First-principles data

formula & symmetry & functional & remark & ΔH$_f$ [eV atom⁻¹] \\
\hline
NaBiRu2O6 & P4mm & WC & doubtful: it includes the strain energy of another functional's geometry & -1.16 \\
YScAlN$_3$ & P3m1 & r2SCAN meta-GGA & doubtful: it includes the strain energy of another functional's geometry & -1.68 \\